Computed values

r2SCAN run on Pt3AuZn4 (P4/mmm) finished: lattice parameter a = 2.862 Å, unit-cell edge length c = 14.21 Å
r2SCAN run on trigonal Ga2RhSr6 (#157) finished: lattice parameter a = 8.928 Å, unit-cell edge length c = 4.452 Å
r2SCAN run on Hf3Ti4N7 (R-3m) finished: lattice parameter a = 3.100 Å, unit-cell edge length c = 52.67 Å
r2SCAN run on tetragonal Mo4WNb3 (#123), Ta_Mo (8-fold site), x_Ta = 25% finished: lattice parameter a = 3.210 Å, unit-cell edge length c = 13.00 Å, average distance from the dopant site to its 8 nearest neighbors = 2.853 Å, relative change in volume per atom = 1.860 %